First-principles data

| Compound | Symmetry | Case | Method | Result |
|---|---|---|---|---|
| Ca2OBr2 | Pnma | (102) slab | r2SCAN | surface formation energy 0.24 J m⁻² |
| Al2B3 | R-3m | spin-orbit: if heavy | anisotropic Eliashberg theory in r2SCAN | anisotropic Migdal–Eliashberg critical temperature T_c (r²SCAN, SOC-corrected where applicable) 5.4 K |
| CaTi2O5 | Cmcm | (041) slab | r2SCAN | surface formation energy 0.96 J m⁻² |
| CuAsTe | C2/c | - | r2SCAN+rVV10 | ρ_calc 6.52 g/cm^3; E_hull (compound itself excluded from the hull) 39 meV per atom; crystal binding energy relative to isolated atoms 3.23 eV/atom |
| Sc2GaAl5 | I4mm | - | phonons alone in r2SCAN, at 300 K | r2SCAN electron mean free path at 300 K, including any spin-orbit correction 10.2 nm; intrinsic (phonon-limited) resistivity ρ_e-ph at T = 300 K (r²SCAN plus SOC correction, if any) 13.93 μΩ-cm |
| CuGeAsTe | R3m | - | the Boltzmann equation for a metal (r2SCAN, scaled by Ziman's formula, with PBEsol's spin-orbit correction) | electrical resistivity due to phonon scattering at 77 K in the Ziman approximation, using r2SCAN with any correction for spin-orbit interaction 9.74 μΩ-cm |
| ThVN3 | R3c | - | r2SCAN | shear modulus G 66 GPa; E 175 GPa |
| YC | C2/m | - | r2SCAN+rVV10 | B_0 68 GPa |
| ScAl3C3 | P63/mmc | - | r2SCAN+rVV10 | ρ_calc 3.33 g/cm^3; E_hull (compound itself excluded from the hull) -84 meV per atom; crystal binding energy relative to isolated atoms 6.01 eV/atom |
| Li4ZnP2 | I212121 | - | r2SCAN+rVV10, quasi-harmonic to first order | r2SCAN thermal pressure coefficient at 300 K 3.51 MPa/K; r2SCAN Grüneisen parameter γ at 300 K 1.43; direction-averaged linear expansion coefficient α_L(300 K) computed with the r2SCAN functional 23.9 ppm/K |
| ordered Ga0.2Al0.8P | Cmc21 | - | HSE06 | calculated E_gap 2.51 eV |
| ordered K0.5Li0.5C | Pnma | - | r2SCAN | r2SCAN high-frequency relative permittivity 2.89 |